Computed values

Formula  Symmetry  System  Theory  Total energy per atom referenced to zero strain [meV per atom]  Average in-plane stress (tensile positive) [GPa]
C₃₁H₁₉N₃  Cc  ε_biax = -1% in the (001) plane  PET-OMAD-S+D3(BJ) (machine-learned potential)  0.020  -0.109